Computed values

amorphous 60ZrO₂–34.7HfO₂–5.3Nb₂O₅ (mol%) by r2SCAN+rVV10 (remark: a learned potential made the glass) → harmonic lattice specific heat CV at 100 K 0.150 J/(g K), harmonic lattice specific heat CV at 150 K 0.231 J/(g K), harmonic lattice specific heat CV at 200 K 0.295 J/(g K), harmonic lattice specific heat CV at 250 K 0.342 J/(g K), harmonic lattice specific heat CV at room temperature 0.376 J/(g K), harmonic lattice specific heat CV at 400 K 0.420 J/(g K)
amorphous Si52La35Al13 oxynitride with 37% N by r2SCAN+rVV10 (remark: a learned potential made the glass) → harmonic lattice specific heat CV at 100 K 0.184 J/(g K), harmonic lattice specific heat CV at 150 K 0.275 J/(g K), harmonic lattice specific heat CV at 200 K 0.350 J/(g K), harmonic lattice specific heat CV at 250 K 0.412 J/(g K), harmonic lattice specific heat CV at room temperature 0.461 J/(g K), harmonic lattice specific heat CV at 400 K 0.532 J/(g K)
amorphous 47.4HfO₂–37ZrO₂–15.6Al₂O₃ (mol%) by r2SCAN+rVV10 (remark: a learned potential made the glass) → harmonic lattice specific heat CV at 500 K 0.452 J/(g K), harmonic lattice specific heat CV at 600 K 0.469 J/(g K)
a-Sb₂₂Te₃₂Se₂₄S₂₂ by r2SCAN+rVV10 (remark: a learned potential made the glass) → harmonic lattice specific heat CV at 100 K 0.198 J/(g K), harmonic lattice specific heat CV at 150 K 0.228 J/(g K), harmonic lattice specific heat CV at 200 K 0.243 J/(g K), harmonic lattice specific heat CV at 250 K 0.251 J/(g K), harmonic lattice specific heat CV at room temperature 0.255 J/(g K), harmonic lattice specific heat CV at 400 K 0.260 J/(g K)
Zr₅₀Ti₃₁Al₁₉ amorphous alloy by r²SCAN (remark: a learned potential made the glass) → harmonic lattice specific heat CV at 100 K 0.236 J/(g K), harmonic lattice specific heat CV at 150 K 0.299 J/(g K), harmonic lattice specific heat CV at 200 K 0.330 J/(g K), harmonic lattice specific heat CV at 250 K 0.346 J/(g K), harmonic lattice specific heat CV at room temperature 0.356 J/(g K), harmonic lattice specific heat CV at 400 K 0.366 J/(g K)
Co₆₄B₂₆Ta₁₀ amorphous alloy by r²SCAN (remark: a learned potential made the glass) → harmonic lattice specific heat CV at 500 K 0.396 J/(g K), harmonic lattice specific heat CV at 600 K 0.405 J/(g K)
a-Si₀.₅₉B₀.₄₁O₀.₆₈₄N₀.₇₄₁ by r2SCAN+rVV10 (remark: a learned potential made the glass; the cells have voids) → harmonic lattice specific heat CV at 500 K 1.05 J/(g K), harmonic lattice specific heat CV at 600 K 1.14 J/(g K)
amorphous 48.8Nb₂O₅–31.5TiO₂–8.7Al₂O₃–11SiO₂ (mol%) by r2SCAN+rVV10 (remark: a learned potential made the glass) → harmonic lattice specific heat CV at 500 K 0.652 J/(g K), harmonic lattice specific heat CV at 600 K 0.678 J/(g K)
amorphous 47.3MgO–21.2Al₂O₃–31.5SiO₂ (mol%) by r2SCAN+rVV10 (remark: a learned potential made the glass) → harmonic lattice specific heat CV at 100 K 0.258 J/(g K), harmonic lattice specific heat CV at 150 K 0.437 J/(g K), harmonic lattice specific heat CV at 200 K 0.589 J/(g K), harmonic lattice specific heat CV at 250 K 0.711 J/(g K), harmonic lattice specific heat CV at room temperature 0.808 J/(g K), harmonic lattice specific heat CV at 400 K 0.943 J/(g K)
amorphous Zr73Ta20Fe7 by r²SCAN (remark: a learned potential made the glass; some cells are partly ordered) → harmonic lattice specific heat CV at 100 K 0.176 J/(g K), harmonic lattice specific heat CV at 150 K 0.205 J/(g K), harmonic lattice specific heat CV at 200 K 0.217 J/(g K), harmonic lattice specific heat CV at 250 K 0.223 J/(g K), harmonic lattice specific heat CV at room temperature 0.226 J/(g K), harmonic lattice specific heat CV at 400 K 0.229 J/(g K)
melt-quenched amorphous ZrAlHfLaON (24.7 at.% Zr, 6.6 at.% Al, 5.4 at.% Hf, 1.9 at.% La, 38 at.% O and 23.3 at.% N) by r2SCAN+rVV10 (remark: a learned potential made the glass) → harmonic lattice specific heat CV at 100 K 0.157 J/(g K), harmonic lattice specific heat CV at 150 K 0.244 J/(g K), harmonic lattice specific heat CV at 200 K 0.313 J/(g K), harmonic lattice specific heat CV at 250 K 0.366 J/(g K), harmonic lattice specific heat CV at room temperature 0.404 J/(g K), harmonic lattice specific heat CV at 400 K 0.453 J/(g K)
amorphous Sn36In35Zr17Zn12 oxide by r2SCAN+rVV10 (remark: a learned potential made the glass) → harmonic lattice specific heat CV at 100 K 0.168 J/(g K), harmonic lattice specific heat CV at 150 K 0.250 J/(g K), harmonic lattice specific heat CV at 200 K 0.312 J/(g K), harmonic lattice specific heat CV at 250 K 0.358 J/(g K), harmonic lattice specific heat CV at room temperature 0.391 J/(g K), harmonic lattice specific heat CV at 400 K 0.433 J/(g K)
a-Ge₃₆Sb₁₈Si₁₅Se₃₁ by r2SCAN+rVV10 (remark: a learned potential made the glass) → harmonic lattice specific heat CV at 500 K 0.316 J/(g K), harmonic lattice specific heat CV at 600 K 0.318 J/(g K)
a-Hf₀.₆₂Mg₀.₁₇Zr₀.₁₅Si₀.₀₆O₁.₅₄₄N₀.₁₉₁ by r2SCAN+rVV10 (remark: a learned potential made the glass) → harmonic lattice specific heat CV at 500 K 0.384 J/(g K), harmonic lattice specific heat CV at 600 K 0.397 J/(g K)
a-Al₀.₈₂Hf₀.₁₈O₀.₆₆₇N₀.₆₁₅ by r2SCAN+rVV10 (remark: a learned potential made the glass) → harmonic lattice specific heat CV at 100 K 0.156 J/(g K), harmonic lattice specific heat CV at 150 K 0.266 J/(g K), harmonic lattice specific heat CV at 200 K 0.364 J/(g K), harmonic lattice specific heat CV at 250 K 0.445 J/(g K), harmonic lattice specific heat CV at room temperature 0.509 J/(g K), harmonic lattice specific heat CV at 400 K 0.597 J/(g K)
a-Ni₇₂N₂₈ by r²SCAN (remark: a learned potential made the glass) → harmonic lattice specific heat CV at 500 K 0.501 J/(g K), harmonic lattice specific heat CV at 600 K 0.512 J/(g K)
a-Sb₃₈Ge₂₄Se₃₈ by r2SCAN+rVV10 (remark: a learned potential made the glass) → harmonic lattice specific heat CV at 500 K 0.262 J/(g K), harmonic lattice specific heat CV at 600 K 0.263 J/(g K)
Ni₅₉Ti₂₅Nb₉Zr₇ amorphous alloy by r²SCAN (remark: a learned potential made the glass) → harmonic lattice specific heat CV at 100 K 0.241 J/(g K), harmonic lattice specific heat CV at 150 K 0.314 J/(g K), harmonic lattice specific heat CV at 200 K 0.349 J/(g K), harmonic lattice specific heat CV at 250 K 0.368 J/(g K), harmonic lattice specific heat CV at room temperature 0.379 J/(g K), harmonic lattice specific heat CV at 400 K 0.391 J/(g K)
amorphous Si50Al25Ti25 oxide by r2SCAN+rVV10 (remark: a learned potential made the glass) → harmonic lattice specific heat CV at 500 K 0.929 J/(g K), harmonic lattice specific heat CV at 600 K 0.982 J/(g K)
amorphous 52.6SiO₂–33.1GeO₂–7.4Al₂O₃–6.9B₂O₃ (mol%) by r2SCAN+rVV10 (remark: a learned potential made the glass) → harmonic lattice specific heat CV at 100 K 0.254 J/(g K), harmonic lattice specific heat CV at 150 K 0.382 J/(g K), harmonic lattice specific heat CV at 200 K 0.488 J/(g K), harmonic lattice specific heat CV at 250 K 0.576 J/(g K), harmonic lattice specific heat CV at room temperature 0.649 J/(g K), harmonic lattice specific heat CV at 400 K 0.759 J/(g K)
Co₄₀Fe₄₀Y₂₀ amorphous alloy by r²SCAN (remark: a learned potential made the glass) → harmonic lattice specific heat CV at 100 K 0.239 J/(g K), harmonic lattice specific heat CV at 150 K 0.307 J/(g K), harmonic lattice specific heat CV at 200 K 0.339 J/(g K), harmonic lattice specific heat CV at 250 K 0.356 J/(g K), harmonic lattice specific heat CV at room temperature 0.367 J/(g K), harmonic lattice specific heat CV at 400 K 0.377 J/(g K)
amorphous C64Si19B17 at 2.982 g/cm³ by r2SCAN+rVV10 (remark: a learned potential made the glass) → harmonic lattice specific heat CV at 500 K 1.17 J/(g K), harmonic lattice specific heat CV at 600 K 1.29 J/(g K)
a-Ge₄₀As₁₃S₃₁Te₁₆ by r2SCAN+rVV10 (remark: a learned potential made the glass) → harmonic lattice specific heat CV at 100 K 0.227 J/(g K), harmonic lattice specific heat CV at 150 K 0.280 J/(g K), harmonic lattice specific heat CV at 200 K 0.309 J/(g K), harmonic lattice specific heat CV at 250 K 0.325 J/(g K), harmonic lattice specific heat CV at room temperature 0.335 J/(g K), harmonic lattice specific heat CV at 400 K 0.346 J/(g K)
a-SiO₁.₄₃N₀.₃₈ by r2SCAN+rVV10 (remark: a learned potential made the glass) → harmonic lattice specific heat CV at 100 K 0.235 J/(g K), harmonic lattice specific heat CV at 150 K 0.385 J/(g K), harmonic lattice specific heat CV at 200 K 0.516 J/(g K), harmonic lattice specific heat CV at 250 K 0.628 J/(g K), harmonic lattice specific heat CV at room temperature 0.722 J/(g K), harmonic lattice specific heat CV at 400 K 0.868 J/(g K)